First-principles data

compound & symmetry & case & method & remark & result \\
\hline
CrIr3 & P63/mmc & - & r2SCAN meta-GGA & - & density of states within about 0.2 eV of the Fermi level 0.662 states/eV per atom; spin polarisation near the Fermi level 37.91 %; largest spin moment on one atom 1.976 μB \\
SrMgGe (0 0 1) surface & No. 62 & 12.7 Å thick film & HSE06 hybrid DFT & - & mean distance to the nearest neighbour 2.885 Å; distance between the film's outermost nuclei 11.89 Å; shortest distance between two atoms 2.688 Å \\
ZrTi$_{2}$Sn$_{2}$S$_{10}$ & No. 12 & nanosheet, number of layers: 2 & DFT-LDA & - & calculated smallest direct gap 0.733 eV \\
Sn3Ge3Si4 & Imm2 & - & GFN1-xTB (tight binding) & - & energy of mixing from Ge3Si2 and Sn3Si2 in the Imm2 structure -133.3 meV/atom \\
HfZr$_{3}$V$_{3}$N$_{7}$ & No. 160 & - & DFT (PBEsol) & - & formation energy -1.52 eV per atom \\
CdZn$_{2}$SSe$_{2}$ (1 0 0) surface & No. 119 & 10.0 Å thick film & DFT (PBEsol) & - & ionization energy 5.61 eV \\
MgZn$_{4}$CdHg$_{4}$Se$_{4}$Te$_{6}$ & No. 1 & - & r2SCAN meta-GGA & - & mean distance from Mg to its 4 nearest neighbours 2.727 Å \\
Mn$_{2}$NiO$_{8}$ & No. 147 & - & DFT-LDA & - & magnetic moment 0.18 μB per atom \\
ZrCoGe (1 0 0) surface & No. 62 & 13.0 Å thick film & MACE-MPA-0 (machine-learned potential) & - & surface energy 2.09 J/m² \\
BaCuBiSe$_{3}$ (0 1 0) surface & No. 11 & 8.3 Å thick film & AM05 & - & ionization energy 4.10 eV \\
WGeAs (0 1 0) surface & No. 12 & 9.8 Å thick film & PET-OMAD-S (machine-learned potential) & - & surface energy 1.82 J/m² \\
Ba2SrPbSe4 & P2/m & neutral Ba vacancy (site 2 of 2), 32-atom cell & RS-DDH & doubtful: a hybrid seldom loses a moment, so this one has probably kept a false state from its start & calculated widest gap near the Fermi level 2.710 eV; calculated gap between filled and empty levels 0.000 eV; net spin moment of the cell 0.000 μB; largest spin moment on one atom 0.031 μB \\